Relaxed structures from a DFT study of interstitial H in amorphous In-Ge oxide (In:Ge = 5:1)

They can include metastable forms and reference structures, such as a clean host or a free molecule. Learned potentials proposed many of the starting structures, and made any amorphous part.

A periodic cell (Ge10HIn50O95, charge -1), relaxed in r2SCAN:
156
Lattice="12.6185 0 0 0 12.6185 0 0 0 12.6185" pbc="T T T"
In 1.88 6.234 0.026
O 11.098 2.864 0.093
O 11.098 9.624 0.095
O 2.969 12.048 0.219
O 4.782 1.282 0.29
O 8.737 4.644 0.361
In 4.442 8.493 0.464
In 7.848 6.825 0.614
O 6.589 8.471 0.876
In 7.524 10.393 0.948
O 0.369 12.281 1.029
In 5.061 5.119 1.146
In 11.086 7.778 1.146
O 6.022 11.857 1.147
In 12.425 1.762 1.277
O 3.619 6.706 1.311
In 11.2 11.282 1.355
O 11.116 5.561 1.551
In 6.35 1.282 1.768
O 1.988 1.889 1.767
O 8.464 1.916 1.88
O 1.361 5.332 2.007
O 9.199 11.166 2.049
O 6.05 3.418 2.07
O 0.23 7.846 2.197
In 2.194 12.328 2.246
O 6.895 6.021 2.28
In 8.039 4.072 2.356
O 4.401 9.255 2.389
O 9.458 7.825 2.52
O 1.777 10.286 2.647
Ge 12.351 5.109 2.683
O 3.763 4.271 2.859
O 11.374 0.735 2.994
O 12.51 3.326 2.963
O 7.235 9.724 3.12
O 11.588 10.101 3.138
In 6.085 7.964 3.183
In 9.292 0.463 3.322
Ge 0.644 9.079 3.33
In 2.872 6.277 3.398
O 7.226 0.11 3.526
In 2.003 3.148 3.453
O 3.869 11.721 3.452
O 5.12 1.549 3.563
In 9.283 9.685 3.612
Ge 4.992 3.3 3.739
Ge 3.327 9.767 3.76
O 9.246 4.635 3.865
O 2.244 8.159 3.921
In 5.918 11.153 3.923
O 4.829 6.585 4.034
O 11.805 6.015 4.079
O 1.733 0.89 4.162
In 9.676 6.593 4.308
O 6.301 3.909 4.718
In 12.387 1.399 4.771
O 8.89 1.956 4.78
O 4.953 9.419 4.773
O 9.6 11.463 4.826
O 1.628 4.9 4.861
O 7.542 7.139 4.94
O 3.53 2.812 4.953
H 2.61 10.32 4.979
O 0.385 9.429 5.088
In 3.667 0.601 5.201
In 6.95 1.377 5.239
In 11.583 10.879 5.199
O 9.684 8.461 5.392
In 5.971 5.825 5.61
In 9.645 3.644 5.679
O 5.421 12.156 5.712
O 11.694 3.035 5.842
In 12.49 5.601 6.011
O 7.458 9.946 6.112
O 12.18 12.547 6.177
O 10.217 5.69 6.323
Ge 7.847 8.249 6.34
In 2.703 3.955 6.52
O 4.089 5.533 6.475
O 5.526 1.975 6.603
O 1.369 2.321 6.835
In 1.487 9.059 6.833
O 0.048 7.49 6.904
In 4.989 9.588 6.869
O 3.124 10.573 6.914
In 8.877 11.232 6.909
O 7.858 0.399 6.96
O 6.173 7.807 7.078
O 10.827 10.309 7.152
O 3.286 8.095 7.263
In 10.796 8.196 7.396
O 6.747 5.164 7.456
Ge 12.434 2.776 7.626
O 3.512 0.294 7.695
O 9.013 3.383 7.681
In 5.766 0.14 7.771
O 12.093 4.551 7.837
Ge 3.394 6.467 7.79
O 8.746 7.894 7.834
O 1.861 5.61 7.883
In 5.909 3.387 8.035
O 0.893 10.728 8.1
O 11.252 1.573 8.209
O 3.721 3.47 8.313
In 11.783 12.019 8.269
O 5.925 10.77 8.385
Ge 2.589 11.361 8.434
In 8.923 1.473 8.586
In 9.954 5.051 8.555
O 9.53 12.031 8.841
In 2.519 1.773 8.881
In 6.488 6.658 8.912
O 6.719 1.585 9.064
O 10.951 6.902 9.152
O 0.688 2.714 9.268
O 4.372 6.323 9.254
In 0.315 5.839 9.475
O 3.31 10.029 9.529
O 1.033 8.041 9.615
O 2.071 12.497 9.733
O 8.323 5.722 9.852
O 10.415 9.45 9.983
O 5.782 3.936 10.103
O 7.002 8.275 10.138
In 9.075 7.835 10.165
In 3.706 4.5 10.328
O 11.277 4.478 10.329
In 6.257 10.277 10.369
O 11.87 12.331 10.375
O 9.64 2.067 10.466
Ge 2.25 9.024 10.482
In 11.767 2.183 10.6
O 3.605 2.268 10.619
O 1.786 5.239 10.804
In 5.677 1.78 10.893
In 9.927 11.355 10.868
O 5.421 12.317 10.86
In 12.064 8.716 11.011
In 7.426 4.397 11.299
O 1.095 10.029 11.379
O 8.009 10.659 11.534
In 1.069 12.145 11.562
O 2.977 7.944 11.66
O 0.864 1.69 11.913
O 4.894 10.181 12.004
O 7.241 2.421 12.086
O 12.431 6.89 12.094
O 9.613 7.134 12.15
In 10.72 5.052 12.208
O 6.232 5.875 12.174
In 9.216 1.818 12.507
O 3.581 4.289 12.501
Ge 4.716 11.972 12.473
In 2.873 2.287 12.557
O 10.185 12.587 12.57

A periodic cell (Ge10HIn50O95, charge -1), relaxed in HSE06:
156
Lattice="12.6185 0 0 0 12.6185 0 0 0 12.6185" pbc="T T T"
In 1.877 6.273 0.017
O 11.082 2.843 0.095
O 11.101 9.6 0.146
O 2.983 12.07 0.201
O 4.806 1.285 0.28
O 8.725 4.64 0.356
In 4.449 8.515 0.472
In 7.825 6.826 0.578
O 6.603 8.486 0.863
In 7.529 10.403 0.942
O 0.347 12.291 1.03
In 5.056 5.116 1.117
O 6.046 11.871 1.125
In 11.088 7.763 1.169
In 12.43 1.775 1.283
O 3.638 6.709 1.285
In 11.184 11.278 1.355
O 11.14 5.555 1.539
In 6.349 1.28 1.772
O 2 1.886 1.759
O 8.442 1.905 1.866
O 1.377 5.391 2.008
O 6.057 3.437 2.062
O 9.191 11.159 2.065
In 2.191 12.314 2.208
In 8.039 4.083 2.338
O 6.892 6.04 2.251
O 0.192 7.848 2.27
O 4.419 9.229 2.405
O 9.485 7.826 2.556
O 1.795 10.284 2.629
Ge 12.376 5.132 2.676
O 3.765 4.293 2.848
O 12.552 3.353 2.918
O 11.358 0.779 3.001
O 7.235 9.714 3.129
In 6.102 7.951 3.178
O 11.613 10.144 3.155
In 9.283 0.466 3.328
Ge 0.653 9.108 3.34
In 2.01 3.168 3.43
In 2.893 6.308 3.381
O 3.902 11.724 3.387
O 5.109 1.581 3.52
O 7.213 0.122 3.555
In 9.284 9.679 3.618
Ge 4.996 3.328 3.715
Ge 3.343 9.773 3.756
O 9.209 4.636 3.872
O 2.263 8.181 3.911
O 4.836 6.6 4.043
In 5.945 11.137 3.963
O 1.739 0.884 4.132
O 11.791 5.967 4.09
In 9.675 6.582 4.32
O 6.277 3.93 4.713
In 12.405 1.357 4.774
O 8.889 1.957 4.783
O 4.949 9.439 4.796
O 9.605 11.455 4.826
O 3.527 2.82 4.921
O 1.632 4.899 4.867
In 3.707 0.626 5.028
O 7.534 7.133 4.962
H 2.63 10.375 4.954
O 0.42 9.46 5.092
In 11.574 10.856 5.219
In 6.968 1.386 5.265
O 9.679 8.45 5.389
In 5.958 5.826 5.621
In 9.686 3.631 5.663
O 5.382 12.197 5.693
O 11.718 2.991 5.834
In 12.507 5.612 6.015
O 7.478 9.947 6.117
O 12.185 12.52 6.175
O 10.232 5.669 6.312
Ge 7.837 8.251 6.345
In 2.706 3.942 6.511
O 4.071 5.536 6.479
O 5.539 1.986 6.599
O 1.391 2.313 6.861
O 0.041 7.508 6.88
In 1.48 9.077 6.853
In 4.946 9.569 6.894
O 3.103 10.566 6.942
In 8.885 11.232 6.904
O 7.85 0.383 6.963
O 6.168 7.818 7.088
O 10.819 10.295 7.162
O 3.262 8.087 7.299
In 10.786 8.18 7.378
O 6.71 5.157 7.468
Ge 12.446 2.763 7.624
O 9.059 3.37 7.666
In 5.75 0.132 7.765
O 12.099 4.534 7.824
Ge 3.382 6.454 7.801
O 8.746 7.881 7.822
O 3.572 0.245 7.856
O 1.849 5.61 7.892
In 5.88 3.382 8.043
O 0.89 10.725 8.113
O 11.276 1.554 8.2
O 3.703 3.466 8.315
In 11.795 12.015 8.279
O 5.914 10.754 8.383
In 9.968 5.038 8.544
Ge 2.587 11.367 8.468
In 8.924 1.471 8.582
O 9.529 12.032 8.825
In 2.513 1.762 8.897
In 6.483 6.659 8.906
O 6.718 1.583 9.048
O 10.945 6.882 9.123
O 4.373 6.301 9.25
O 0.682 2.714 9.274
In 0.313 5.832 9.481
O 3.279 10.049 9.566
O 1.01 8.049 9.658
O 1.968 12.507 9.726
O 8.326 5.7 9.838
O 10.399 9.427 10.034
O 5.768 3.918 10.106
O 7.018 8.262 10.125
In 9.082 7.803 10.156
In 3.7 4.485 10.332
O 11.286 4.495 10.349
In 6.263 10.272 10.364
O 11.835 12.304 10.383
O 9.666 2.042 10.456
Ge 2.22 9.042 10.505
In 11.771 2.194 10.6
O 3.606 2.257 10.621
O 1.799 5.272 10.808
In 9.901 11.356 10.845
In 5.684 1.772 10.878
O 5.433 12.317 10.861
In 12.053 8.732 11.053
In 7.423 4.389 11.281
O 1.073 10.046 11.4
O 7.996 10.662 11.527
In 1.031 12.157 11.562
O 2.963 7.987 11.687
O 0.852 1.695 11.924
O 7.269 2.421 12.032
O 4.908 10.19 12.007
O 12.442 6.925 12.127
In 10.697 5.034 12.22
O 6.237 5.858 12.159
O 9.602 7.115 12.152
In 9.216 1.793 12.494
O 3.591 4.263 12.491
Ge 4.732 11.98 12.468
In 2.885 2.267 12.554
O 10.139 12.55 12.568

A periodic cell (Ge10HIn50O95, charge +1), relaxed in r2SCAN:
156
Lattice="12.6185 0 0 0 12.6185 0 0 0 12.6185" pbc="T T T"
O 11.099 2.849 0.085
O 4.773 1.264 0.249
O 11.24 9.631 0.205
In 4.637 8.34 0.279
O 3.004 11.957 0.262
O 8.735 4.624 0.397
In 8.004 6.802 0.695
O 6.718 8.444 0.854
In 7.52 10.4 0.94
In 5.082 5.079 1.138
O 6.014 11.836 1.119
O 0.424 12.247 1.061
In 11.234 7.759 1.163
In 12.451 1.746 1.264
O 3.655 6.695 1.278
In 11.184 11.355 1.369
O 11.198 5.572 1.511
In 6.287 1.212 1.795
O 2.031 1.849 1.77
O 8.402 1.863 1.884
O 1.387 5.381 1.974
O 6.021 3.36 2.063
O 9.176 11.167 2.068
O 4.506 9.121 2.234
O 6.936 5.976 2.299
In 2.251 12.332 2.265
In 8.018 4.007 2.381
O 9.458 7.802 2.414
O 0.28 7.843 2.476
Ge 12.402 5.065 2.66
O 3.738 4.199 2.842
O 1.886 10.199 2.779
O 11.342 0.723 2.946
O 12.55 3.289 2.9
In 6.156 7.895 3.098
O 7.201 9.718 3.137
O 11.636 10.241 3.178
In 9.266 0.441 3.344
In 2.911 6.19 3.326
O 4.89 1.427 3.431
Ge 0.515 9.249 3.412
In 1.991 3.048 3.493
Ge 3.522 9.74 3.531
In 9.257 9.665 3.586
O 3.849 11.555 3.551
O 7.171 0.19 3.681
Ge 4.933 3.166 3.689
O 9.115 4.693 3.933
O 4.878 6.531 3.966
O 11.771 5.848 4.082
O 1.713 0.826 4.184
O 2.573 8.165 4.17
In 6.088 11.111 4.221
In 9.715 6.625 4.269
O 6.294 3.735 4.668
In 12.32 1.273 4.774
O 9.018 1.985 4.785
O 1.668 4.893 4.804
O 4.822 9.432 4.789
O 9.564 11.447 4.842
O 3.53 2.751 4.978
O 7.515 7.23 5
H 2.858 8.045 5.106
O 10.092 8.507 5.132
O 0.562 9.553 5.153
In 3.608 0.547 5.308
In 7.078 1.562 5.319
In 11.483 10.722 5.333
In 6.009 5.702 5.492
In 9.744 3.703 5.673
O 11.758 3.001 5.813
O 5.258 11.997 5.883
In 12.551 5.579 5.991
O 7.451 9.982 5.969
O 12.095 12.467 6.209
O 10.228 5.774 6.336
O 4.109 5.514 6.383
Ge 7.491 8.3 6.433
In 2.709 3.937 6.502
O 5.535 1.95 6.606
O 2.838 10.627 6.79
O 1.398 2.296 6.865
O 12.59 7.466 6.864
In 4.719 9.725 6.921
In 8.848 11.215 6.936
O 7.854 0.405 6.969
O 3.128 8.068 6.951
In 1.268 9.05 7.144
O 5.919 7.933 7.167
In 10.632 8.018 7.205
O 10.737 10.208 7.249
O 6.725 5.219 7.393
Ge 12.448 2.76 7.622
O 8.997 3.403 7.637
Ge 3.383 6.497 7.643
O 3.476 0.298 7.69
O 8.6 7.973 7.742
In 5.787 0.161 7.814
O 12.081 4.535 7.808
O 1.846 5.624 7.768
In 5.903 3.424 8.024
O 11.228 1.591 8.2
O 3.728 3.481 8.289
O 0.79 10.787 8.266
O 5.953 10.765 8.347
In 11.694 12.042 8.305
Ge 2.506 11.421 8.402
In 8.928 1.509 8.589
In 9.945 5.021 8.589
In 2.519 1.794 8.906
In 6.439 6.648 8.937
O 9.505 12.053 8.859
O 6.713 1.651 9.068
O 4.297 6.411 9.146
O 10.876 6.92 9.09
O 0.674 2.703 9.276
O 3.314 9.988 9.325
In 0.294 5.866 9.404
O 1.083 8.096 9.474
O 8.304 5.734 9.837
O 2.148 12.508 9.789
O 5.775 4.095 10.047
O 7.029 8.265 10.133
O 10.415 9.477 10.109
In 9.109 7.827 10.185
In 3.688 4.549 10.261
O 11.294 4.514 10.322
In 6.312 10.283 10.329
Ge 2.331 9.007 10.408
O 11.876 12.372 10.419
O 9.645 2.085 10.467
In 11.774 2.153 10.614
O 3.63 2.329 10.611
O 1.771 5.268 10.718
O 5.423 12.317 10.82
In 5.673 1.792 10.899
In 9.913 11.397 10.89
In 12.123 8.798 11.034
In 7.399 4.464 11.309
O 1.216 10.016 11.343
O 3.091 7.889 11.524
O 8.01 10.699 11.536
In 1.105 12.134 11.586
O 0.895 1.686 11.929
O 4.931 10.142 11.936
O 7.231 2.495 12.044
O 12.582 7.028 12.133
O 9.719 7.078 12.131
In 10.702 5.007 12.208
O 6.248 5.958 12.229
Ge 4.728 11.934 12.433
In 9.186 1.848 12.508
O 3.555 4.344 12.466
O 10.166 -0.001 12.592
In 2.889 2.323 12.557
In 1.952 6.212 12.58

A periodic cell (Ge10HIn50O95, charge +1), relaxed in HSE06:
156
Lattice="12.6185 0 0 0 12.6185 0 0 0 12.6185" pbc="T T T"
O 11.088 2.809 0.078
O 11.246 9.613 0.23
O 4.79 1.268 0.256
In 4.602 8.404 0.324
O 3.008 11.977 0.254
O 8.73 4.611 0.404
In 7.987 6.799 0.67
O 6.708 8.452 0.85
In 7.514 10.405 0.935
In 5.09 5.078 1.105
O 6.022 11.841 1.1
O 0.401 12.259 1.061
In 11.239 7.738 1.153
In 12.459 1.756 1.271
O 3.69 6.706 1.262
In 11.169 11.348 1.345
O 11.253 5.562 1.471
In 6.287 1.197 1.817
O 2.051 1.838 1.769
O 8.384 1.846 1.87
O 1.416 5.456 1.98
O 6.024 3.374 2.056
O 9.174 11.142 2.059
In 2.227 12.323 2.248
O 6.929 5.984 2.275
O 4.52 9.141 2.285
In 8.014 4.001 2.373
O 9.479 7.774 2.409
O 0.242 7.858 2.504
Ge 12.44 5.09 2.645
O 3.742 4.216 2.844
O 1.89 10.188 2.774
O 12.606 3.321 2.851
O 11.325 0.767 2.96
In 6.174 7.868 3.081
O 7.224 9.668 3.164
O 11.644 10.278 3.178
In 2.938 6.209 3.326
In 9.26 0.444 3.352
Ge 0.506 9.271 3.404
O 4.963 1.467 3.472
In 2.007 3.049 3.488
In 9.291 9.639 3.552
Ge 3.526 9.78 3.565
O 3.789 11.594 3.564
O 7.184 0.127 3.662
Ge 4.95 3.208 3.687
O 9.121 4.677 3.913
O 4.878 6.567 3.995
O 11.775 5.828 4.067
O 1.699 0.857 4.178
O 2.602 8.185 4.182
In 9.725 6.599 4.259
In 6.19 11.041 4.326
O 6.276 3.791 4.67
In 12.324 1.267 4.782
O 8.934 1.984 4.777
O 1.664 4.891 4.813
O 9.56 11.423 4.828
O 4.793 9.506 4.853
O 3.533 2.759 4.965
O 7.503 7.216 5.017
H 2.896 8.05 5.104
O 10.072 8.483 5.116
O 0.555 9.563 5.143
In 3.622 0.557 5.237
In 7.013 1.484 5.307
In 11.478 10.722 5.332
In 5.988 5.712 5.522
In 9.721 3.674 5.659
O 11.732 2.977 5.809
O 5.329 12.145 5.82
In 12.538 5.575 5.982
O 7.451 9.984 6.009
O 12.072 12.461 6.198
O 10.24 5.749 6.308
O 4.086 5.523 6.402
Ge 7.5 8.291 6.431
In 2.707 3.934 6.497
O 5.558 1.996 6.631
O 12.591 7.471 6.834
O 2.856 10.614 6.8
O 1.387 2.317 6.873
In 8.873 11.225 6.922
O 7.853 0.389 6.978
O 3.117 8.054 7.019
In 4.683 9.656 6.997
In 1.264 9.051 7.126
O 5.935 7.929 7.18
In 10.635 8.005 7.179
O 10.731 10.195 7.234
O 6.693 5.223 7.422
Ge 12.437 2.759 7.62
O 9.027 3.401 7.64
O 3.471 0.292 7.687
Ge 3.369 6.473 7.684
O 8.616 7.962 7.72
In 5.768 0.173 7.807
O 12.084 4.529 7.802
O 1.838 5.616 7.801
In 5.891 3.43 8.049
O 11.232 1.578 8.185
O 0.791 10.796 8.224
O 3.708 3.486 8.298
In 11.702 12.048 8.299
O 5.886 10.777 8.357
Ge 2.503 11.427 8.391
In 8.922 1.506 8.584
In 9.957 5.014 8.582
O 9.523 12.05 8.843
In 2.512 1.795 8.899
In 6.444 6.654 8.947
O 6.712 1.635 9.067
O 10.869 6.905 9.06
O 4.311 6.386 9.164
O 0.656 2.683 9.278
O 3.285 9.998 9.331
In 0.291 5.85 9.421
O 1.064 8.107 9.498
O 8.306 5.715 9.831
O 2.116 12.515 9.763
O 5.76 4.05 10.073
O 7.058 8.276 10.102
O 10.41 9.461 10.141
In 9.127 7.801 10.177
In 3.682 4.526 10.275
O 11.294 4.531 10.334
In 6.311 10.287 10.329
Ge 2.306 9.023 10.413
O 11.873 12.368 10.413
O 9.662 2.054 10.458
In 11.774 2.12 10.612
O 3.623 2.309 10.613
O 1.786 5.296 10.731
O 5.421 12.325 10.826
In 5.677 1.79 10.896
In 9.893 11.389 10.861
In 12.126 8.82 11.058
In 7.409 4.445 11.295
O 1.201 10.049 11.334
O 7.993 10.706 11.528
O 3.075 7.942 11.552
In 1.103 12.154 11.575
O 0.897 1.684 11.941
O 4.933 10.158 11.935
O 7.259 2.485 12.002
O 9.706 7.053 12.125
O 12.612 7.076 12.145
In 10.673 4.962 12.217
O 6.279 5.928 12.214
Ge 4.733 11.95 12.432
In 9.182 1.813 12.497
O 3.563 4.326 12.466
In 2.903 2.31 12.561
In 1.959 6.253 12.577
O 10.133 12.578 12.57

A periodic cell (Ge10HIn50O95, charge +1), relaxed in r2SCAN:
156
Lattice="12.6185 0 0 0 12.6185 0 0 0 12.6185" pbc="T T T"
O 11.086 2.856 0.1
O 11.209 9.613 0.176
O 4.791 1.269 0.276
In 4.649 8.322 0.272
O 2.999 12.002 0.267
O 8.701 4.667 0.414
In 7.965 6.801 0.73
O 6.724 8.461 0.862
In 7.54 10.406 0.947
O 0.409 12.248 1.045
In 5.05 5.088 1.173
In 11.211 7.766 1.178
O 6 11.826 1.204
In 12.422 1.73 1.264
O 3.623 6.702 1.297
In 11.219 11.294 1.4
O 11.178 5.572 1.522
In 6.316 1.249 1.782
O 1.994 1.876 1.771
O 8.43 1.881 1.883
O 1.374 5.319 2.02
O 6.019 3.364 2.075
O 9.199 11.172 2.072
O 4.49 9.164 2.195
O 6.869 5.99 2.331
In 2.206 12.348 2.275
In 8.005 4.019 2.386
O 0.274 7.801 2.417
O 9.479 7.806 2.492
Ge 12.363 5.075 2.689
O 1.824 10.267 2.719
O 3.765 4.262 2.882
O 11.374 0.699 2.982
O 12.508 3.291 2.953
In 6.104 7.936 3.147
O 7.208 9.739 3.146
O 11.619 10.093 3.207
In 9.288 0.451 3.334
In 1.996 3.14 3.44
In 2.849 6.293 3.355
O 4.918 1.435 3.458
Ge 0.648 9.124 3.452
Ge 3.438 9.688 3.497
O 3.798 11.545 3.547
O 7.191 0.209 3.635
In 9.271 9.675 3.605
Ge 4.935 3.183 3.71
O 9.151 4.649 3.917
O 2.383 8.257 4.04
In 5.944 11.197 3.96
O 11.748 5.912 4.093
O 4.787 6.622 4.061
O 1.723 0.84 4.181
In 9.66 6.593 4.301
O 6.297 3.757 4.678
O 4.825 9.429 4.697
In 12.364 1.391 4.766
O 9.014 1.966 4.797
O 1.637 4.912 4.843
O 9.58 11.447 4.833
O 7.484 7.15 4.914
O 3.507 2.763 4.956
O 0.566 9.629 5.17
In 3.62 0.567 5.289
In 7.062 1.534 5.298
In 11.563 10.876 5.252
O 9.622 8.461 5.365
In 5.995 5.727 5.507
In 9.708 3.683 5.699
O 11.75 3.069 5.846
O 5.324 12.006 5.809
H 3.313 7.775 5.88
In 12.495 5.568 6.01
O 7.404 9.989 6.061
O 12.088 12.582 6.203
Ge 7.742 8.274 6.306
O 4.126 5.422 6.423
O 10.216 5.74 6.351
In 2.67 3.898 6.498
O 5.522 1.964 6.593
O 12.584 7.502 6.804
O 3.18 7.91 6.844
In 5.067 9.851 6.771
O 1.371 2.275 6.866
O 3.037 10.463 6.869
In 8.863 11.234 6.909
O 7.867 0.427 6.963
O 6.054 7.927 7.032
In 1.323 9.058 7.063
O 10.799 10.253 7.169
In 10.681 8.104 7.328
O 6.733 5.207 7.404
O 3.477 0.269 7.638
Ge 12.444 2.777 7.651
O 8.998 3.405 7.674
Ge 3.422 6.356 7.714
In 5.803 0.202 7.793
O 1.847 5.606 7.821
O 8.623 7.881 7.801
O 12.089 4.554 7.857
In 5.89 3.435 8.035
O 11.235 1.607 8.23
O 0.872 10.816 8.159
O 3.707 3.47 8.304
In 11.736 12.047 8.279
O 5.999 10.851 8.394
Ge 2.603 11.359 8.404
In 8.936 1.498 8.592
In 9.939 5.047 8.594
In 6.53 6.766 8.82
O 9.536 12.04 8.834
In 2.521 1.754 8.907
O 6.718 1.66 9.066
O 10.928 6.921 9.14
O 4.364 6.424 9.167
O 0.695 2.704 9.29
O 1.12 8.091 9.439
O 3.363 9.965 9.405
In 0.294 5.847 9.466
O 2.21 12.463 9.783
O 8.303 5.758 9.856
O 5.752 4.017 10.094
O 7.027 8.307 10.146
O 10.426 9.47 10.064
In 9.098 7.842 10.235
In 3.696 4.513 10.312
O 11.268 4.492 10.344
Ge 2.333 8.99 10.426
In 6.319 10.319 10.362
O 11.908 12.336 10.388
O 9.661 2.005 10.482
In 11.777 2.153 10.618
O 3.621 2.291 10.621
O 1.792 5.261 10.75
In 5.688 1.801 10.911
In 9.948 11.405 10.884
O 5.463 12.328 10.882
In 12.117 8.771 11.023
In 7.365 4.497 11.32
O 1.195 9.996 11.342
O 3.076 7.874 11.551
O 8.04 10.722 11.551
In 1.118 12.119 11.571
O 0.88 1.666 11.923
O 4.947 10.154 11.975
O 7.252 2.507 12.057
O 12.561 6.989 12.106
In 10.679 5.008 12.226
O 9.693 7.096 12.173
O 6.203 5.976 12.254
In 9.196 1.814 12.51
O 3.548 4.31 12.501
Ge 4.732 11.938 12.477
In 2.882 2.284 12.56
In 1.936 6.209 12.616
O 10.227 12.605 12.608

A periodic cell (Ge10HIn50O95, charge +1), relaxed in HSE06:
156
Lattice="12.6185 0 0 0 12.6185 0 0 0 12.6185" pbc="T T T"
O 11.079 2.821 0.095
O 11.204 9.6 0.202
O 4.814 1.278 0.278
In 4.628 8.366 0.296
O 3.014 12.025 0.267
O 8.698 4.654 0.412
In 7.934 6.795 0.69
O 6.721 8.47 0.85
In 7.538 10.412 0.94
O 0.395 12.261 1.052
In 5.053 5.081 1.154
In 11.201 7.753 1.178
O 6.013 11.837 1.194
In 12.436 1.741 1.274
O 3.65 6.701 1.274
In 11.207 11.292 1.385
O 11.215 5.566 1.496
In 6.309 1.249 1.805
O 2.013 1.868 1.774
O 8.411 1.867 1.865
O 1.395 5.393 2.018
O 6.027 3.378 2.089
O 9.193 11.164 2.074
O 4.498 9.155 2.221
O 6.87 6.005 2.307
In 2.208 12.349 2.269
In 8.012 4.021 2.368
O 0.236 7.825 2.437
O 9.499 7.808 2.511
Ge 12.396 5.099 2.676
O 1.835 10.281 2.727
O 12.561 3.322 2.907
O 3.763 4.263 2.886
O 11.36 0.746 2.993
In 6.118 7.921 3.144
O 7.202 9.728 3.158
O 11.635 10.138 3.208
In 9.28 0.454 3.336
In 2.87 6.31 3.344
In 2.009 3.131 3.447
Ge 0.645 9.15 3.44
O 4.939 1.46 3.478
Ge 3.443 9.696 3.509
O 3.807 11.547 3.54
O 7.186 0.197 3.648
In 9.266 9.67 3.597
Ge 4.938 3.205 3.718
O 9.135 4.649 3.91
O 2.383 8.267 4.016
In 5.945 11.185 3.976
O 11.746 5.89 4.083
O 4.793 6.63 4.066
O 1.734 0.849 4.185
In 9.662 6.584 4.296
O 6.271 3.782 4.7
O 4.813 9.447 4.716
In 12.376 1.358 4.776
O 8.983 1.977 4.783
O 9.581 11.439 4.824
O 1.629 4.91 4.852
O 7.472 7.141 4.929
O 3.506 2.771 4.96
O 0.559 9.623 5.159
In 3.635 0.586 5.286
In 7.057 1.524 5.303
In 11.552 10.855 5.256
O 9.609 8.453 5.353
In 5.978 5.735 5.526
In 9.725 3.674 5.678
O 11.75 3.032 5.835
O 5.318 12.013 5.809
H 3.33 7.76 5.917
In 12.493 5.583 6.003
O 7.413 9.986 6.091
O 12.091 12.551 6.195
O 10.235 5.725 6.323
Ge 7.743 8.27 6.305
O 4.106 5.433 6.434
In 2.659 3.908 6.497
O 5.53 1.957 6.595
O 12.584 7.513 6.799
In 5.071 9.855 6.783
O 1.373 2.29 6.882
O 3.159 7.893 6.869
O 3.046 10.444 6.894
In 8.874 11.24 6.894
O 7.872 0.423 6.964
O 6.058 7.938 7.041
In 1.323 9.069 7.038
O 10.786 10.239 7.163
In 10.676 8.093 7.312
O 6.694 5.198 7.421
O 3.466 0.262 7.64
Ge 12.438 2.772 7.646
O 9.041 3.403 7.66
Ge 3.414 6.347 7.74
In 5.807 0.2 7.789
O 12.095 4.545 7.844
O 8.63 7.853 7.779
O 1.844 5.606 7.851
In 5.859 3.427 8.042
O 0.871 10.815 8.138
O 11.243 1.588 8.204
O 3.69 3.471 8.306
In 11.742 12.046 8.275
O 5.965 10.86 8.411
Ge 2.595 11.36 8.405
In 8.946 1.502 8.584
In 9.954 5.037 8.59
In 6.532 6.769 8.815
O 9.546 12.039 8.817
In 2.512 1.754 8.905
O 6.714 1.658 9.052
O 10.918 6.905 9.113
O 4.373 6.408 9.176
O 0.676 2.685 9.291
O 3.33 9.984 9.428
In 0.293 5.84 9.481
O 1.094 8.098 9.486
O 8.308 5.736 9.845
O 2.177 12.471 9.766
O 5.737 3.99 10.099
O 7.056 8.308 10.12
O 10.42 9.452 10.097
In 9.113 7.813 10.227
In 3.692 4.495 10.327
O 11.276 4.511 10.359
Ge 2.305 9.012 10.441
In 6.325 10.315 10.365
O 11.902 12.334 10.382
O 9.683 1.987 10.469
In 11.783 2.127 10.621
O 3.618 2.275 10.62
O 1.81 5.288 10.763
In 5.693 1.798 10.902
In 9.932 11.397 10.858
O 5.471 12.335 10.89
In 12.116 8.791 11.053
In 7.371 4.478 11.296
O 1.178 10.026 11.352
O 8.03 10.727 11.547
O 3.061 7.924 11.58
In 1.113 12.137 11.569
O 0.885 1.666 11.935
O 7.282 2.501 12.005
O 4.96 10.17 11.979
O 12.576 7.028 12.122
In 10.658 4.974 12.236
O 6.225 5.936 12.243
O 9.675 7.077 12.173
In 9.196 1.785 12.496
O 3.567 4.281 12.5
Ge 4.747 11.953 12.478
In 2.898 2.27 12.564
In 1.934 6.254 12.611
O 10.193 12.569 12.587
